Calculated properties

Crystal  System  Method  Remark  In-plane stress along the cell's 5.06 Å edge (of the equally strained bulk crystal, positive if tensile) [GPa]  In-plane stress perpendicular to the cell's 5.06 Å edge (of the equally strained bulk crystal, positive if tensile) [GPa]  In-plane shear stress magnitude along the cell's 5.06 Å edge (of the equally strained bulk crystal) [GPa]  Surface stress along the cell's 5.06 Å edge (positive if tensile) [N/m]  Surface stress perpendicular to the cell's 5.06 Å edge (positive if tensile) [N/m]  Magnitude of the shear surface stress along the cell's 5.06 Å edge [N/m]
unsupported 6-cation-layer HfO2 (001) slab cleaved from the antipolar Pbca phase  indexed on a 10.0 × 5.2 × 5.0 Å cell, at -3% biaxial strain, bare  r²SCAN+rVV10  not checked against measurements  -18.52  -14.93  0.00  3.86  3.77  0.01